SrInSnBi [Pmmm] | r2SCAN+rVV10 | EFG tensor eigenvalue Vzz for Sr: -0.68 ×10²¹ V/m² | (Vxx − Vyy)/Vzz at the Sr site: 0.22 | Sr quadrupolar coupling constant CQ (absolute value): 5.02 MHz | position of the highest-frequency peak in the strontium NQR spectrum: 0.833 MHz | EFG tensor eigenvalue Vzz for In: -6.68 ×10²¹ V/m² | (Vxx − Vyy)/Vzz at the In site: 0.62